Compound; Symmetry; System; Theory; Result
BaMnCoAs₂(100); I4̄m2; 6.0 Å film; GGA-PBE; "density of states N(E) averaged over approximately EF ± 0.2 eV 0.640 states/eV per atom; spin polarisation near the Fermi level -7.50 %; maximum local spin moment 3.383 μ_B"
niobium(III) nitride (NbN); -; (112̄0) thin film, about 9 Å thick, with Ta for the outermost Nb; LDA; density of states N(E) averaged over approximately EF ± 0.2 eV 0.575 states/eV per atom